DFT results

Formula & Space group & Case & Theory & Remark & Result & measured \\
\hline
InCuO & C2/c & at 4 GPa & r2SCAN & - & volume per atom 16.8 Å³ per atom & - \\
SrSc2HfO6 & P4/mmm & - & SevenNet-0 (machine-learned potential) & without LO-TO splitting & highest Γ-point phonon frequency 827 1/cm & - \\
RbK2Mn2F7 & I4/mmm & - & r2SCAN & - & largest local spin magnetic moment μ_spin 4.590 μB & - \\
Hf2Ti3N5 & R-3m & +1% (0001) biaxial strain & PBE & - & unit cell dimension a 3.129 angstrom; c-axis lattice parameter 37.47 angstrom; D_calc 8.945 g/cm3; average nearest-neighbor distance 2.187 angstrom; minimum first-shell coordination distance d_min of Ti 2.160 angstrom; maximum first-shell bond length around titanium 2.185 angstrom & - \\
8H-SiC & - & -0.8% (0001) biaxial strain & PBE & - & directional harmonic mean hole mass ⟨1/mh*⟩⁻¹ 0.713 m₀; E(ε) − E(0) 2.894 meV/atom; average in-plane stress (tensile positive) -4.779 GPa & unstrained SiC (α, hexagonal, P63mc): hole mass = 1 m_e \\
cubic BN & - & - & MACE-MPA-0 (machine-learned potential) & - & bulk modulus B0 351 GPa & bulk modulus = 398.6 GPa (c-BN) \\
AgCu5Pb2 & Amm2 & at the lattice parameters of AgCu5Sn2 & PBEsol & - & density of states within about 0.2 eV of the Fermi energy 0.268 states/eV per atom & - \\
Ir2NiAg2Cu7 & Pmm2 & - & MACE-MPA-0 (machine-learned potential) & - & ΔHf 0.16 eV/atom & - \\
Ga4TeSe3 & P-3m1 & P-3m1 chemical order, 0% hetero-pairs & HSE06 & - & calculated minimum direct band gap 1.482 eV & - \\
Rb4VO4 & P-1 & - & r2SCAN & - & magnetization M 0.11 μB per atom & - \\
TaNbC2 & P-6m2 & +1.2% (11-20) biaxial strain & PBE & - & calculated E_gap 0.00 eV & - \\
Cr3P & I-42m & - & PET-OMat-S (machine-learned potential) & - & bulk modulus B0 221 GPa & - \\
rhombohedral CrBr3 & - & - & vdW-DF-C09 & doubtful & conduction-band effective mass 1.93 m₀ & - \\
Ti3SiSe8 & C2/m & -0.8% (100) biaxial strain & PET-OMat-S (machine-learned potential) & - & E(ε) − E(0) 0.985 meV/atom; average in-plane stress (tensile positive) -0.904 GPa & - \\
M-YTaO4 & C2/c & - & RPBE & doubtful: it includes the strain energy of another functional's geometry & ΔE (vs. P2/c phase) 5.33 meV/atom & - \\
ScInZn2Al2O8 & Pm & at 3 GPa & PBE & - & conduction-band effective mass 0.32 m₀ & - \\